## Ba₂SrTi₃O₉ (Pm, #6), neutral Ti_Ba (site 2 of 2), 30-atom cell, from the pure elements
optB88-vdW results
remark: doubtful: it includes the strain energy of another functional's geometry
formation energy: 3.47 eV

## AlN(101̄0) surface, 8.1 Å film
PBEsol results
ionization potential: 5.69 eV
experiment: AlN (P63mc): ionisation energy = 9.5 eV (air-exposed epitaxial film, unchanged after sputter and anneal, synchrotron ARUPS)

## Ta₂MoReS₈ (Cm, #8), nanosheet, 1 layer
PBE+D3(BJ) results
mean distance to the nearest neighbour: 2.416 Å
height between the outermost atoms: 3.168 Å
lattice constant a: 3.228 Å
lattice constant b: 11.13 Å

## Mg₂Cd₂HgTeSe₄(100) surface (C2, #5), 9.7 Å film
r²SCAN results
mean distance to the nearest neighbour: 2.574 Å
distance between the film's outermost nuclei: 8.680 Å
shortest distance between two atoms: 2.483 Å